Computed values

## CoPt12Sn3 (No. 123)
r2SCAN meta-GGA results
mean atoms-in-molecules (AIM) basin volume for Co: 9.9 Å^3
mean atoms-in-molecules (AIM) basin volume for Pt: 17.0 Å^3
mean atoms-in-molecules (AIM) basin volume for Sn: 13.5 Å^3

## LiGaCl4 (No. 14)
r2SCAN meta-GGA results
mean atoms-in-molecules (AIM) basin volume for Li: 3.9 Å^3
mean atoms-in-molecules (AIM) basin volume for Ga: 10.9 Å^3
mean atoms-in-molecules (AIM) basin volume for Cl: 33.1 Å^3

## C7H3OClF2 (P-1)
r²SCAN+rVV10 results
mean atoms-in-molecules (AIM) basin volume for C: 9.2 Å^3
mean atoms-in-molecules (AIM) basin volume for H: 6.0 Å^3
mean atoms-in-molecules (AIM) basin volume for O: 17.8 Å^3
mean atoms-in-molecules (AIM) basin volume for Cl: 30.3 Å^3
mean atoms-in-molecules (AIM) basin volume for F: 14.6 Å^3

## TiV3N4 (Pm-3m)
r2SCAN meta-GGA results
mean atoms-in-molecules (AIM) basin volume for Ti: 7.3 Å^3
mean atoms-in-molecules (AIM) basin volume for V: 7.7 Å^3
mean atoms-in-molecules (AIM) basin volume for N: 10.6 Å^3

## BaSrFe2O6 (P4/mmm)
r²SCAN+U results
mean atoms-in-molecules (AIM) basin volume for Ba: 19.7 Å^3
mean atoms-in-molecules (AIM) basin volume for Sr: 15.1 Å^3
mean atoms-in-molecules (AIM) basin volume for Fe: 6.9 Å^3
mean atoms-in-molecules (AIM) basin volume for O: 11.8 Å^3

## VS3O9 (No. 9)
r²SCAN+U results
mean atoms-in-molecules (AIM) basin volume for V: 9.5 Å^3
mean atoms-in-molecules (AIM) basin volume for S: 7.3 Å^3
mean atoms-in-molecules (AIM) basin volume for O: 15.9 Å^3

## NiPt5Ga2 (No. 55)
r2SCAN meta-GGA results
mean atoms-in-molecules (AIM) basin volume for Ni: 10.2 Å^3
mean atoms-in-molecules (AIM) basin volume for Pt: 16.9 Å^3
mean atoms-in-molecules (AIM) basin volume for Ga: 10.2 Å^3

## K2Cd(N3)4 (No. 12)
r2SCAN meta-GGA results
mean atoms-in-molecules (AIM) basin volume for K: 20.2 Å^3
mean atoms-in-molecules (AIM) basin volume for Cd: 15.6 Å^3
mean atoms-in-molecules (AIM) basin volume for N: 15.0 Å^3

## Tl2Ba2Ca3Cu4O12 (Tl-2234)
r²SCAN+U results
mean atoms-in-molecules (AIM) basin volume for Tl: 19.0 Å^3
mean atoms-in-molecules (AIM) basin volume for Ba: 22.5 Å^3
mean atoms-in-molecules (AIM) basin volume for Ca: 11.1 Å^3
mean atoms-in-molecules (AIM) basin volume for Cu: 10.7 Å^3
mean atoms-in-molecules (AIM) basin volume for O: 13.1 Å^3

## K3PaTa2O9 (P-3m1)
r2SCAN meta-GGA results
mean atoms-in-molecules (AIM) basin volume for K: 16.6 Å^3
mean atoms-in-molecules (AIM) basin volume for Pa: 15.3 Å^3
mean atoms-in-molecules (AIM) basin volume for Ta: 9.1 Å^3
mean atoms-in-molecules (AIM) basin volume for O: 13.9 Å^3

## V3Ir4Zn (No. 123)
r2SCAN meta-GGA results
mean atoms-in-molecules (AIM) basin volume for V: 8.9 Å^3
mean atoms-in-molecules (AIM) basin volume for Ir: 18.2 Å^3
mean atoms-in-molecules (AIM) basin volume for Zn: 10.3 Å^3

## Pt5Zn2Al (No. 55)
r2SCAN meta-GGA results
mean atoms-in-molecules (AIM) basin volume for Pt: 18.4 Å^3
mean atoms-in-molecules (AIM) basin volume for Zn: 9.8 Å^3
mean atoms-in-molecules (AIM) basin volume for Al: 4.6 Å^3